Calculated properties

## aqueous substitution reaction between H₃PO₄ and Si(OH)₃(OAs(OH)₂) yielding Si(OH)₃(OP(O)(OH)₂) and As(OH)₃, 1 M undissociated species in pure water, implicit solvent only
r²SCAN-D4/SMD//B3LYP-D4 results
remark: checked against only a few measurements
Gibbs free energy of reaction at 25 °C: -1.2 kJ mol⁻¹